At the B2GP-PLYP-D3(BJ)//ωB97X-D3(BJ) level, gaseous SiOBr (name: bromooxosilicon) shows an adiabatic ionization energy (AIE) of 9.01 eV.

At the LC-ωPBE-D3(BJ)/SMD//B3LYP-D4 level, the aqueous cleavage of the Si-O bond of Si(OSiH3)F2-OSiH3 (a cluster model of SiO2) by water (helped by NH4⁺) (3 further explicit waters, etchant at 1 mol/L, associative path) (remark: this method missed its lab check) shows a Gibbs free energy of the reactant complex relative to the separated reactants at 25 °C of 38.9 kJ/mol, a G$_{rel}$ of the 1st TS (forming Si–O bond, 25 °C, zero at separated reactants) of 49.9 kJ/mol, a ΔG for forming the first intermediate, an adduct, from the separate reactants at 25 °C of 42.2 kJ/mol, a relative free energy of the second transition structure (H transfer) at 25 °C, with the sum of the isolated reactants set to zero of 43.3 kJ/mol, a Gibbs energy ΔG of the 2nd intermediate (addition complex) relative to the infinitely separated reactants at 25 °C of 39.7 kJ/mol and a relative free energy ΔG of the adduct INT3 at 25 °C with the separated reactants as reference of 50.6 kJ/mol.